When CaScAu2 (Fm-3m) is calculated with r²SCAN+rVV10, the volume is 21 Å³/atom.